Computed values

Task: estimate the r²SCAN+rVV10 result for triclinic C2H16N4O18P2U2 (P-1).
Answer: 2p orbital population per O atom (occupied states) 4.6 and band center ε_2p − E_VBM of occupied O states -2.41 eV